Computed values

* cubic zinc sulphide, Zn-site Fe: DD-RSH-CAM Fe–S nearest-neighbour bond length for charge +1 2.30 angstrom, Fe off-site displacement, q = +1 0.02 angstrom, Fe–S nearest-neighbour bond length for charge 0 2.37 angstrom, Fe off-site displacement, q = 0 0.02 angstrom